{"formula": "unmodified copper (111)", "case": "ordered monolayer of the carboxylic acid C7HF5O2 (R-COOH → RCOO* + ½ H2, R = pentafluorophenyl), 1-molecule cell, 2.6 molecules/nm²", "xc": "rev-vdW-DF2", "remark": "this kind of calculation missed its lab check; such changes were mostly too negative", "work function difference (coated minus uncoated) [eV]": 0.24}
{"formula": "bare (0001) surface of α-Al₂O₃", "case": "ordered monolayer of the amine C4H11N (R-NH2 → RNH2*, R = butyl), 1-molecule cell, 2.56 molecules/nm²", "xc": "optB88-vdW on rev-vdW-DF2 geometries", "remark": "this kind of calculation missed its lab check; such changes were mostly too negative", "coating-induced work function change Δφ from the vacuum level shift under flat-band conditions [eV]": -1.52}
{"formula": "bare (101) surface of anatase TiO₂", "case": "ordered monolayer of the carboxylic acid C3H6O2 (R-COOH → RCOO* + H*, R = ethyl, H* on a surface anion), 2-molecule cell, 5.17 molecules/nm²", "xc": "BEEF-vdW on rev-vdW-DF2 geometries", "remark": "this kind of calculation missed its lab check; such changes were mostly too negative; protons moved, so the layer isn't quite the equation's product", "coating-induced work function change Δφ from the vacuum level shift under flat-band conditions [eV]": -1.66}
{"formula": "unmodified ruthenium (0001)", "case": "ordered monolayer of the alkyne C6H10 (R-C≡CH → RCC* + ½ H2, R = butyl), 1-molecule cell, 3.97 molecules/nm²", "xc": "BEEF-vdW on rev-vdW-DF2 geometries", "remark": "this kind of calculation missed its lab check; such changes were mostly too negative", "work function difference (coated minus uncoated) [eV]": -1.12}
{"formula": "OH-terminated α-quartz SiO₂(0001) with 9.7 geminal OH groups per nm²", "case": "ordered monolayer of the aminosilane C6H17NSi (O-H* + R-SiMe2(NMe2) → O-SiMe2R* + HNMe2, R = ethyl), 2-molecule cell, 2.44 molecules/nm²", "xc": "optB88-vdW on rev-vdW-DF2 geometries", "remark": "this kind of calculation missed its lab check; such changes were mostly too negative", "coating-induced work function change Δφ from the vacuum level shift under flat-band conditions [eV]": -1.01}
{"formula": "unmodified tungsten (110)", "case": "ordered monolayer of the phosphonic acid C12H11O3P (R-PO(OH)2 → RPO3H* + ½ H2, R = biphenyl-4-yl), 2-molecule cell, 4.04 molecules/nm²", "xc": "r2SCAN+rVV10 on rev-vdW-DF2 geometries", "remark": "this kind of calculation missed its lab check; such changes were mostly too negative", "work function difference (coated minus uncoated) [eV]": -3.03}
{"formula": "clean (1̄11) surface of monoclinic HfO₂", "case": "ordered monolayer of the thiol C6H6S (R-SH → RS* + H*, R = phenyl, H* on a surface anion), 1-molecule cell, 2.29 molecules/nm²", "xc": "BEEF-vdW on rev-vdW-DF2 geometries", "remark": "this kind of calculation missed its lab check; such changes were mostly too negative", "coating-induced work function change Δφ from the vacuum level shift under flat-band conditions [eV]": -0.66}
{"formula": "unmodified molybdenum (110)", "case": "ordered monolayer of the phosphonic acid C11H25O3P (R-PO(OH)2 → RPO3H* + ½ H2, R = undecyl), 1-molecule cell, 3.58 molecules/nm²", "xc": "optB88-vdW on rev-vdW-DF2 geometries", "remark": "this kind of calculation missed its lab check; such changes were mostly too negative; noisy by about 0.05 eV", "work function difference (coated minus uncoated) [eV]": -1.93}